First-principles data

When Al5Mo [R-3c] (exactly stoichiometric) is calculated with r²SCAN + transition-state theory with r²SCAN vibrations (remark: this method missed its lab check on diffusion in compounds; a lower path may exist), the Arrhenius activation energy at 300 °C of the net-transport (not tracer) diffusivity of Mo (in the basal plane) is 4.98 eV, the log10 of the net-transport (not tracer) diffusivity of Mo in cm²/s at 100 °C (in the basal plane) is -65.8, the log10 of the net-transport (not tracer) diffusivity of Mo in cm²/s at 300 °C (in the basal plane) is -42.3, the log10 of the net-transport (not tracer) diffusivity of Mo in cm²/s at 400 °C (in the basal plane) is -35.8, the prefactor of the net-transport (not tracer) diffusivity of Mo (in the basal plane) is 30 cm²/s and the activation volume of the net-transport (not tracer) diffusivity of Mo (in the basal plane) is 0.51 atomic volumes.